Relaxed structures from a DFT study of C on Hf's site near the interface of monoclinic HfO2(001) on amorphous SiO2

They can include metastable forms and reference structures, such as a clean host or a free molecule. Learned potentials proposed many of the starting structures, and made any amorphous part.

A periodic cell (CHf49O178Si39, charge +1, net moment 1 μB), relaxed in r2SCAN:
267
Lattice="11.4649 0 0 0.1224 11.5557 0 0 0 26.6217" pbc="T T T"
O 1.078 6.569 0.046
O 10.582 1.781 0.104
O 0.542 4.023 0.11
O 7.953 8.791 0.091
O 3.47 11.19 0.067
O 6.21 4.256 0.31
O 5.191 7.398 0.341
O 2.795 2.179 0.487
O 9.681 5.313 0.526
O 0.87 9.189 0.486
O 7.513 0.183 0.625
Hf 5.73 11.386 0.699
Hf 9.999 8.986 0.971
Hf 7.852 4.474 1.247
Hf 0.834 2.237 1.269
Hf 9.175 0.766 1.412
Hf 4.862 3.153 1.37
Hf 0.188 5.578 1.606
Hf 6.785 7.975 1.645
Hf 2.393 10.131 1.646
O 1.201 0.311 1.821
O 8.327 2.647 1.789
O 3.514 4.628 1.832
O 5.891 9.72 1.892
O 10.658 7.369 1.994
O 5.517 1.441 2.356
O 7.682 6.171 2.381
O 10.125 10.639 2.394
O 0.893 3.758 2.598
O 3.198 8.531 2.639
O 10.801 1.735 2.748
O 8.529 8.635 2.66
O 6.327 3.983 2.817
O 3.915 11.03 2.762
O 1.606 6.256 2.906
O 3.533 2.893 3.184
O 10.268 5.104 3.197
O 8.158 0.541 3.282
O 5.775 7.522 3.346
O 1.163 9.771 3.297
Hf 0.186 0.026 3.703
Hf 7.162 2.268 3.708
Hf 9.497 6.965 3.704
Hf 4.793 9.35 3.74
Hf 2.562 4.666 3.779
Hf 3.969 1.079 4.042
Hf 1.775 7.96 4.122
Hf 8.639 10.282 4.108
Hf 10.842 3.362 4.173
Hf 6.284 5.671 4.164
O 1.933 0.813 4.412
O 8.85 3.031 4.511
O 4.31 5.362 4.503
O 6.638 9.983 4.465
O 11.201 7.566 4.559
O 5.856 1.319 5.029
O 1.291 3.654 5.135
O 8.199 5.935 5.069
O 10.516 10.567 5.059
O 3.656 8.249 5.177
O 4.35 10.748 5.334
O 11.145 1.484 5.354
O 6.594 3.791 5.389
O 8.934 8.393 5.351
O 2.064 6.1 5.451
O 3.585 2.095 5.886
O 1.352 8.987 5.915
O 8.254 11.309 5.912
O 10.48 4.412 5.952
O 5.947 6.634 6.002
Hf 1.583 1.748 6.313
Hf 10.842 8.627 6.347
Hf 6.259 10.957 6.302
Hf 8.467 4.065 6.359
Hf 3.924 6.369 6.403
Hf 9.882 0.42 6.724
Hf 5.311 2.764 6.734
Hf 0.76 5.076 6.819
Hf 7.687 7.358 6.784
Hf 3.095 9.658 6.758
O 2.139 11.46 7.045
O 8.957 2.246 7.13
O 6.712 9.133 7.109
O 4.384 4.555 7.167
O 11.312 6.872 7.243
O 10.871 10.282 7.646
O 6.195 1.051 7.652
O 1.645 3.357 7.728
O 8.562 5.665 7.752
O 3.993 7.961 7.78
O 4.771 10.521 7.93
O 0.088 1.294 7.957
O 7.008 3.631 8.002
O 9.336 8.201 8.025
O 2.437 5.918 8.06
O 8.805 0.082 8.515
O 4.26 2.433 8.54
O 1.993 9.304 8.508
O 11.138 4.713 8.627
O 6.644 7.03 8.665
Hf 7.9 1.879 8.916
Hf 1.077 11.12 8.89
Hf 3.316 4.217 8.999
Hf 5.658 8.811 8.955
Hf 10.218 6.527 9.082
Hf 4.69 0.601 9.295
Hf 0.152 2.898 9.39
Hf 7.088 5.214 9.447
Hf 9.37 9.833 9.366
Hf 2.485 7.562 9.474
O 2.696 0.254 9.677
O 7.384 9.529 9.735
O 9.627 2.44 9.87
O 5.088 4.89 9.877
O 0.518 7.104 9.929
O 11.252 10.133 10.207
O 6.58 0.844 10.252
O 2.018 3.181 10.319
O 8.957 5.383 10.393
O 4.426 7.738 10.4
O 7.323 3.297 10.541
O 5.126 10.238 10.516
O 0.452 0.998 10.553
O 2.824 5.609 10.651
O 9.678 7.928 10.726
O 4.308 1.62 11.079
O 2.104 8.848 11.115
O 8.959 10.966 11.133
O 11.244 3.872 11.266
Hf 2.304 1.213 11.548
O 6.711 6.124 11.522
Hf 9.205 3.63 11.6
Hf 4.703 5.922 11.65
Hf 7.052 10.466 11.611
Hf 0.106 8.257 11.722
Hf 6.122 2.198 11.804
Hf 10.742 11.542 11.84
Hf 3.85 9.471 11.914
Hf 1.549 4.593 12.05
Hf 8.402 7.038 12.396
O 7.524 8.77 12.385
O 3.021 11.147 12.365
O 5 3.855 12.495
O 1.455 6.885 12.582
O 10.984 9.839 12.716
O 9.633 1.665 12.796
O 7.205 0.673 12.881
O 2.533 2.89 12.867
O 4.004 7.713 13.011
O 7.6 3.078 13.056
O 9.341 4.946 13.093
O 5.455 10.509 13.089
O 0.689 0.66 13.15
O 10.474 7.078 13.175
O 3.278 5.395 13.282
O 4.767 1.592 13.625
Si 3.994 3.102 13.561
Si 2.709 6.889 13.602
Si 8.245 1.71 13.653
O 0.465 4.784 13.666
Si 10.578 5.59 13.945
Si 5.028 0.04 14.255
O 1.593 9.822 14.265
O 8.065 6.94 14.372
Si 0.83 11.293 14.472
O 3.909 3.551 15.064
O 2.295 7.402 15.081
O 3.932 11.001 15.095
O 10.787 11.034 15.064
O 8.205 1.676 15.274
O 6.141 0.238 15.396
O 10.391 5.397 15.542
Si 1.588 8.793 15.536
O 8.932 9.138 15.566
O 1.534 0.419 15.71
Si 8.21 7.681 15.782
O 11.496 8.625 15.918
Si 10.34 9.777 16.003
Si 6.898 1.378 16.241
Si 2.897 11.11 16.315
O 6 2.726 16.448
O 6.748 7.86 16.425
Si 4.616 3.583 16.504
O 2.405 9.596 16.697
O 4.817 5.15 16.83
O 9.018 6.913 16.993
Si 10.242 5.866 17.078
O 3.517 2.965 17.504
O 10.267 10.31 17.511
O 3.421 0.308 17.577
O 0.137 6.589 17.578
O 7.236 0.774 17.701
O 4.55 7.718 17.657
Si 6.057 8.334 17.787
Si 4.188 6.155 17.939
O 6.298 9.92 17.87
O 2.606 5.968 18.076
O 10.014 4.684 18.212
Si 3.077 1.686 18.367
O 1.504 1.693 18.703
Si 7.05 11.079 18.714
Si 1.207 6.367 18.757
Si 10.082 10.566 19.079
O 6.618 7.729 19.204
O 4.912 5.714 19.32
O 8.48 10.654 19.369
O 10.743 0.362 19.473
O 1.386 7.716 19.613
O 3.987 1.743 19.686
Si 10.717 4.377 19.672
O 0.658 5.186 19.717
Si 0.39 1.461 19.859
O 10.779 9.367 19.932
O 5.986 11.408 19.885
O 11.027 2.833 19.996
Si 6.11 6.473 20.079
O 7.349 5.484 20.331
O 1.85 10.135 20.442
Si 0.773 8.912 20.481
Si 4.839 0.806 20.675
O 9.787 4.865 20.91
O 1.197 1.001 21.217
O 5.83 1.762 21.51
Si 8.328 5.041 21.535
O 5.471 6.86 21.541
O 3.71 0.005 21.554
Si 2.231 11.243 21.576
O 0.634 8.451 22.04
O 5.165 4.227 22.053
O 7.723 3.644 22.155
Si 6.232 3.037 22.377
Si 5.071 5.739 22.626
O 8.335 6.223 22.675
O 1.794 10.586 23.021
O 3.625 5.938 23.304
Si 0.848 9.297 23.397
O 6.067 2.499 23.909
O 6.07 5.819 23.898
Si 7.455 6.624 23.982
O 10.882 9.759 23.968
O 7.119 8.18 24.232
O 10.181 0.67 24.33
O 11.423 2.932 24.44
O 1.779 4.8 24.542
O 8.368 10.383 24.509
O 3.59 1.374 24.613
O 1.487 8.353 24.568
Si 3.309 5.158 24.676
O 10.715 5.419 24.754
Si 9.905 10.72 24.797
Si 4.842 2.385 24.923
O 4.166 3.858 25.049
Si 0.377 4.335 25.132
Si 11.184 1.546 25.202
O 8.197 6.07 25.312
Si 7.32 9.416 25.277
O 1.171 0.88 25.601
O 5.987 10.199 25.705
Si 9.747 6.216 25.771
O 3.699 6.157 25.936
Si 2.769 0.972 25.967
O 10.198 7.737 25.97
Si 1.444 8.017 26.143
O 5.315 1.811 26.38
O 10.099 10.693 26.417
C 4.048 7.269 26.484
O 3.159 8.215 26.541

A periodic cell (CHf49O178Si39, charge -2), relaxed in r2SCAN:
267
Lattice="11.4649 0 0 0.1224 11.5557 0 0 0 26.6217" pbc="T T T"
O 0.482 4.07 0.035
O 3.464 11.4 0.046
O 10.459 1.798 0.112
O 1.15 6.743 0.148
O 3.087 8.726 0.099
O 6.274 4.15 0.32
O 2.795 2.379 0.509
O 9.601 5.334 0.464
O 7.401 0.248 0.624
Hf 5.631 11.364 0.609
O 0.674 9.482 0.696
Hf 10.345 9.039 1.007
O 5.261 6.738 1.095
Hf 0.766 2.231 1.232
Hf 7.864 4.46 1.299
Hf 9.088 0.739 1.405
Hf 4.814 3.151 1.387
Hf 0.235 5.651 1.533
Hf 2.416 10.012 1.485
Hf 6.854 8.024 1.672
O 1.239 0.379 1.814
O 8.35 2.64 1.843
O 3.929 5.092 1.769
O 5.785 9.698 1.801
C 4.92 5.95 2.026
O 10.665 7.323 2.048
O 5.497 1.468 2.339
O 7.738 6.181 2.429
O 10.127 10.702 2.447
O 0.95 3.789 2.525
O 10.805 1.776 2.746
O 3.214 8.507 2.741
O 8.575 8.669 2.697
O 6.354 3.953 2.845
O 3.902 11.053 2.75
O 1.62 6.23 2.935
O 3.534 2.904 3.16
O 10.262 5.076 3.174
O 8.129 0.539 3.291
O 1.181 9.764 3.337
Hf 0.225 0.007 3.64
O 6.005 7.74 3.592
Hf 7.152 2.269 3.718
Hf 9.456 6.943 3.691
Hf 4.78 9.376 3.729
Hf 2.555 4.627 3.765
Hf 3.948 1.088 3.988
Hf 6.168 5.745 4.048
Hf 10.833 3.377 4.124
Hf 1.772 7.964 4.128
Hf 8.653 10.286 4.096
O 1.934 0.827 4.433
O 6.633 10.146 4.431
O 8.853 3.021 4.534
O 4.255 5.32 4.584
O 11.176 7.561 4.588
O 5.818 1.319 5.037
O 1.276 3.655 5.111
O 8.187 5.929 5.099
O 10.524 10.564 5.081
O 3.65 8.233 5.231
O 11.141 1.484 5.36
O 6.583 3.757 5.406
O 8.899 8.406 5.372
O 4.323 10.736 5.358
O 2.033 6.087 5.484
O 3.565 2.119 5.893
O 8.261 11.326 5.946
O 10.473 4.422 5.95
O 5.913 6.598 6.049
O 1.342 8.979 5.955
Hf 1.577 1.748 6.285
Hf 8.441 4.091 6.319
Hf 10.82 8.637 6.322
Hf 6.257 10.983 6.265
Hf 3.905 6.37 6.411
Hf 9.889 0.436 6.699
Hf 5.292 2.771 6.707
Hf 7.651 7.342 6.736
Hf 3.092 9.657 6.746
Hf 0.731 5.085 6.795
O 8.957 2.266 7.147
O 6.674 9.131 7.089
O 2.122 11.464 7.061
O 4.366 4.552 7.208
O 11.294 6.879 7.266
O 6.191 1.075 7.662
O 1.623 3.379 7.728
O 10.862 10.298 7.666
O 8.55 5.679 7.776
O 3.978 7.973 7.82
O 4.761 10.538 7.945
O 0.082 1.309 7.973
O 6.997 3.652 8.012
O 9.321 8.217 8.034
O 2.423 5.932 8.089
O 8.808 0.102 8.535
O 1.984 9.312 8.535
O 4.236 2.427 8.553
O 11.111 4.721 8.645
O 6.629 7.04 8.69
Hf 7.896 1.893 8.889
Hf 5.653 8.82 8.93
Hf 1.066 11.123 8.876
Hf 3.301 4.216 8.986
Hf 10.204 6.543 9.059
Hf 4.692 0.607 9.278
Hf 9.369 9.851 9.339
Hf 0.139 2.908 9.371
Hf 7.077 5.219 9.424
Hf 2.478 7.57 9.461
O 2.693 0.247 9.69
O 7.381 9.547 9.728
O 9.618 2.449 9.893
O 5.077 4.892 9.896
O 0.507 7.118 9.941
O 11.242 10.127 10.224
O 6.574 0.844 10.259
O 1.996 3.174 10.322
O 8.931 5.407 10.431
O 4.41 7.738 10.425
O 7.312 3.304 10.545
O 5.123 10.234 10.524
O 0.441 0.996 10.56
O 2.808 5.602 10.669
O 9.667 7.932 10.739
O 4.302 1.629 11.085
O 2.092 8.861 11.134
O 8.951 10.966 11.148
O 11.233 3.888 11.276
Hf 2.301 1.202 11.525
Hf 9.195 3.644 11.589
Hf 4.693 5.931 11.642
O 6.692 6.129 11.551
Hf 7.048 10.46 11.595
Hf 0.102 8.27 11.712
Hf 6.117 2.201 11.79
Hf 10.732 11.539 11.834
Hf 3.84 9.47 11.907
Hf 1.542 4.587 12.034
Hf 8.407 7.032 12.349
O 7.524 8.763 12.38
O 3.027 11.156 12.39
O 4.991 3.845 12.526
O 1.449 6.905 12.601
O 10.988 9.849 12.74
O 9.626 1.653 12.82
O 7.188 0.673 12.891
O 2.514 2.881 12.852
O 3.996 7.735 13.038
O 7.59 3.081 13.057
O 9.352 4.926 13.12
O 5.459 10.487 13.102
O 0.674 0.662 13.162
O 10.475 7.073 13.167
O 3.276 5.403 13.299
Si 3.97 3.071 13.549
O 4.752 1.571 13.623
Si 8.229 1.712 13.649
Si 2.707 6.895 13.608
O 0.482 4.789 13.677
Si 10.591 5.594 13.938
Si 5.017 0.027 14.246
O 1.593 9.825 14.283
O 8.083 6.926 14.352
Si 0.821 11.291 14.472
O 3.811 3.449 15.072
O 2.303 7.405 15.102
O 3.931 10.984 15.106
O 10.792 11.03 15.105
O 8.176 1.69 15.28
O 6.116 0.245 15.405
Si 1.594 8.794 15.546
O 10.434 5.429 15.551
O 8.941 9.123 15.579
O 1.532 0.428 15.709
Si 8.211 7.662 15.753
O 11.504 8.612 15.928
Si 10.347 9.761 16.021
Si 6.864 1.395 16.236
Si 2.893 11.122 16.316
O 5.966 2.751 16.435
O 6.737 7.857 16.37
Si 4.561 3.585 16.478
O 4.703 5.181 16.69
O 2.394 9.612 16.715
O 8.985 6.887 16.988
Si 10.239 5.873 17.085
O 10.269 10.269 17.539
O 3.429 0.334 17.568
O 3.523 2.997 17.561
O 0.092 6.635 17.64
O 4.547 7.736 17.614
O 7.192 0.794 17.706
Si 6.068 8.322 17.744
O 6.331 9.905 17.843
Si 4.161 6.173 17.858
O 2.582 6.044 18.081
O 10.031 4.662 18.193
Si 3.098 1.692 18.4
O 1.526 1.686 18.739
Si 7.037 11.079 18.706
Si 1.185 6.393 18.797
O 6.638 7.678 19.133
Si 10.081 10.558 19.102
O 4.958 5.642 19.158
O 8.475 10.685 19.364
O 10.759 0.352 19.469
O 4.019 1.727 19.709
Si 10.722 4.362 19.665
O 0.674 5.152 19.702
O 1.335 7.706 19.704
Si 0.401 1.447 19.887
O 5.951 11.354 19.868
O 11.026 2.817 19.992
Si 6.123 6.397 19.977
O 10.748 9.368 19.983
O 7.362 5.404 20.214
O 1.817 10.128 20.494
Si 0.732 8.913 20.579
Si 4.845 0.766 20.705
O 9.786 4.869 20.882
O 1.192 0.993 21.248
O 5.423 6.785 21.392
O 5.886 1.664 21.539
Si 8.303 5.019 21.478
Si 2.213 11.226 21.64
O 3.819 11.539 21.565
O 5.224 4.159 21.85
O 7.751 3.6 22.098
O 0.58 8.487 22.127
Si 6.251 3.006 22.343
Si 4.998 5.646 22.47
O 8.233 6.241 22.547
O 3.488 5.701 22.967
O 1.789 10.588 23.076
Si 0.894 9.26 23.535
O 5.976 5.791 23.746
O 6.021 2.591 23.889
Si 7.338 6.644 23.868
O 6.945 8.197 24.033
O 10.95 9.733 24.15
O 10.158 0.61 24.349
O 1.668 4.609 24.346
O 11.114 2.996 24.425
O 8.356 10.26 24.43
Si 3.148 5.21 24.49
O 3.499 1.582 24.575
O 1.626 8.287 24.559
O 10.712 5.572 24.746
Si 4.787 2.553 24.918
Si 9.845 10.667 24.853
O 4.152 4.04 25.015
Si 0.265 4.364 25.064
Si 11.054 1.605 25.216
O 8.144 6.102 25.15
Si 7.164 9.392 25.151
O 3.298 6.478 25.428
O 5.922 10.352 25.515
O 1.122 1.146 25.668
Si 9.645 6.289 25.747
Si 2.25 7.623 25.944
Si 2.758 1.177 25.978
O 10.007 7.804 26.045
O 5.229 1.886 26.341
O 7.57 8.648 26.549
O 9.87 10.735 26.469

A periodic cell (CHf49O178Si39, charge -2), relaxed in r2SCAN:
267
Lattice="11.4649 0 0 0.1224 11.5557 0 0 0 26.6217" pbc="T T T"
O 10.569 1.865 0.118
O 1.224 6.668 0.145
O 2.944 8.743 0.055
O 8 8.974 0.132
O 3.515 11.294 0.052
O 0.663 4.029 0.166
O 6.355 3.85 0.293
O 7.309 6.365 0.281
O 9.81 5.255 0.412
C 4.073 5.838 0.364
O 2.846 2.251 0.531
O 4.793 6.794 0.604
O 0.613 9.232 0.555
O 7.452 0.184 0.703
Hf 5.676 11.225 0.671
Hf 10.014 8.996 0.946
Hf 7.854 4.659 1.173
Hf 0.847 2.2 1.279
Hf 4.872 3.088 1.329
O 3.768 4.922 1.284
Hf 9.121 0.812 1.413
Hf 2.449 10.023 1.522
Hf 0.256 5.605 1.587
Hf 6.877 7.733 1.555
O 5.784 9.489 1.737
O 1.226 0.28 1.784
O 8.382 2.691 1.862
O 10.657 7.329 2.008
O 5.544 1.435 2.394
O 10.114 10.661 2.409
O 0.978 3.731 2.608
O 7.838 6.059 2.716
O 3.214 8.494 2.704
O 8.559 8.587 2.668
O 3.995 11.002 2.685
O 10.85 1.727 2.765
O 6.271 4.031 2.806
O 1.701 6.192 2.931
O 3.585 2.914 3.168
O 10.387 5.094 3.246
O 8.179 0.553 3.321
O 1.176 9.711 3.275
O 5.845 7.446 3.373
Hf 7.198 2.316 3.621
Hf 4.857 9.258 3.631
Hf 0.36 11.511 3.633
Hf 9.52 6.935 3.706
Hf 2.583 4.586 3.81
Hf 4.02 1.061 3.965
Hf 8.678 10.258 4.045
Hf 10.868 3.338 4.148
Hf 1.818 7.93 4.109
Hf 6.34 5.636 4.193
O 1.97 0.79 4.391
O 6.673 10 4.402
O 8.885 3.04 4.542
O 4.322 5.347 4.5
O 11.255 7.537 4.588
O 5.88 1.302 5.028
O 10.552 10.523 5.054
O 1.321 3.624 5.152
O 8.263 5.908 5.224
O 3.698 8.188 5.196
O 4.374 10.692 5.297
O 11.178 1.442 5.362
O 6.625 3.761 5.399
O 8.959 8.374 5.362
O 2.077 6.046 5.483
O 3.61 2.068 5.876
O 1.394 8.977 5.92
O 8.289 11.264 5.915
O 10.524 4.356 5.999
O 5.976 6.593 6.061
Hf 6.285 10.946 6.222
Hf 1.619 1.705 6.269
Hf 10.878 8.61 6.308
Hf 8.504 4.049 6.355
Hf 3.953 6.347 6.376
Hf 9.91 0.387 6.681
Hf 5.337 2.722 6.69
Hf 3.149 9.632 6.706
Hf 0.78 5.054 6.814
Hf 7.728 7.331 6.784
O 2.171 11.434 7.048
O 8.99 2.212 7.146
O 6.717 9.11 7.089
O 4.391 4.513 7.161
O 11.323 6.849 7.261
O 6.225 1.03 7.648
O 10.896 10.266 7.648
O 1.665 3.335 7.739
O 8.595 5.639 7.828
O 4.017 7.945 7.789
O 4.79 10.514 7.917
O 0.117 1.27 7.967
O 7.035 3.615 8.007
O 9.355 8.188 8.036
O 2.463 5.907 8.071
O 8.83 0.062 8.516
O 4.282 2.401 8.54
O 2.02 9.284 8.5
O 11.168 4.698 8.67
O 6.671 7.021 8.699
Hf 7.924 1.853 8.887
Hf 5.68 8.799 8.916
Hf 1.104 11.091 8.862
Hf 3.334 4.188 8.962
Hf 10.236 6.512 9.071
Hf 4.716 0.575 9.264
Hf 9.387 9.823 9.338
Hf 0.174 2.867 9.371
Hf 7.12 5.193 9.43
Hf 2.501 7.551 9.437
O 2.719 0.225 9.69
O 7.399 9.525 9.73
O 9.644 2.413 9.895
O 5.107 4.878 9.865
O 0.532 7.115 9.926
O 6.592 0.825 10.249
O 11.259 10.116 10.208
O 2.034 3.15 10.327
O 8.967 5.378 10.444
O 4.426 7.72 10.405
O 7.342 3.28 10.542
O 5.139 10.216 10.507
O 0.476 0.979 10.559
O 2.827 5.578 10.634
O 9.683 7.916 10.733
O 4.326 1.589 11.089
O 2.105 8.863 11.104
O 8.959 10.964 11.131
O 11.258 3.841 11.283
Hf 2.328 1.194 11.533
O 6.713 6.119 11.536
Hf 9.221 3.624 11.597
Hf 4.709 5.918 11.603
Hf 7.057 10.456 11.589
Hf 0.108 8.274 11.69
Hf 6.134 2.191 11.779
Hf 10.738 11.548 11.815
Hf 3.844 9.467 11.89
Hf 1.567 4.568 12.013
Hf 8.4 7.026 12.38
O 7.542 8.768 12.386
O 3.019 11.139 12.4
O 5.005 3.835 12.47
O 1.449 6.892 12.546
O 10.983 9.853 12.714
O 9.625 1.644 12.83
O 7.191 0.668 12.885
O 2.54 2.878 12.882
O 3.988 7.743 13.026
O 7.596 3.077 13.06
O 9.364 4.93 13.119
O 5.451 10.498 13.086
O 0.654 0.633 13.172
O 3.289 5.403 13.237
O 10.466 7.09 13.175
Si 4.009 3.105 13.549
Si 2.7 6.883 13.562
O 4.747 1.586 13.66
Si 8.224 1.705 13.656
O 0.502 4.798 13.654
Si 10.614 5.603 13.918
Si 4.994 0.019 14.245
O 1.554 9.76 14.253
O 7.965 6.921 14.365
Si 0.767 11.22 14.453
O 3.993 3.653 15.028
O 2.26 7.337 15.059
O 3.902 10.969 15.094
O 10.735 10.954 15.088
O 8.146 1.678 15.285
O 6.102 0.204 15.401
O 10.458 5.468 15.525
Si 1.55 8.721 15.511
O 8.886 9.047 15.629
O 1.472 0.336 15.706
Si 8.098 7.616 15.794
O 11.462 8.55 15.904
Si 10.302 9.694 16.024
Si 6.847 1.345 16.248
Si 2.843 11.035 16.293
O 5.924 2.671 16.516
Si 4.544 3.541 16.526
O 6.663 7.865 16.486
O 2.37 9.516 16.673
O 4.722 5.063 17.031
O 8.838 6.75 16.978
Si 10.154 5.828 17.057
O 3.348 2.844 17.354
O 10.247 10.217 17.539
O 3.326 0.209 17.589
O 4.415 7.68 17.603
O 7.208 0.714 17.693
O 11.36 6.681 17.718
Si 5.908 8.311 17.829
O 6.148 9.905 17.931
O 2.389 5.994 17.969
Si 3.986 6.156 17.984
O 10.005 4.537 18.066
Si 2.952 1.614 18.308
O 1.383 1.62 18.663
Si 6.968 11.055 18.731
Si 1.05 6.372 18.791
Si 10.008 10.494 19.098
O 6.347 7.735 19.297
O 8.397 10.568 19.351
O 10.632 0.315 19.481
O 4.509 5.852 19.48
O 3.884 1.752 19.598
Si 10.602 4.305 19.585
O 0.532 5.134 19.698
O 1.315 7.667 19.7
Si 0.292 1.408 19.851
O 5.954 11.496 19.907
O 10.933 2.784 19.98
O 10.711 9.322 19.975
O 7.002 5.412 20.218
Si 5.806 6.493 20.197
O 1.78 10.113 20.453
Si 4.746 0.883 20.647
Si 0.706 8.888 20.553
O 9.535 4.834 20.666
O 1.114 0.975 21.197
O 5.647 1.942 21.438
Si 8.114 5.095 21.358
O 3.635 0.042 21.504
Si 2.166 11.232 21.586
O 5.296 6.868 21.7
O 7.563 3.741 22.098
O 0.573 8.465 22.105
O 4.969 4.311 22.315
O 8.207 6.419 22.295
Si 6.091 3.127 22.424
Si 5.056 5.826 22.931
O 1.766 10.589 23.028
Si 0.797 9.317 23.476
Si 7.666 6.654 23.836
O 6.088 2.405 23.875
O 6.316 5.796 23.915
O 3.847 6.197 23.921
O 10.836 9.869 23.961
O 7.357 8.176 24.247
O 10.213 0.778 24.336
O 0.035 3.027 24.465
O 8.355 10.501 24.495
O 3.554 1.518 24.593
O 1.373 8.377 24.633
O 8.696 5.852 24.73
O 2.113 4.639 24.752
O 11.162 5.594 24.788
Si 9.885 10.838 24.822
Si 4.919 2.36 24.97
Si 11.2 1.652 25.235
O 4.455 3.885 25.218
Si 0.616 4.364 25.194
Si 3.538 5.217 25.198
Si 7.393 9.444 25.29
O 5.996 10.166 25.619
O 1.19 1.002 25.676
Si 9.935 6.19 25.676
Si 2.816 1.072 25.986
O 10.151 7.739 25.973
Si 1.511 8.178 26.257
O 5.287 1.644 26.372
O 10.059 10.807 26.43
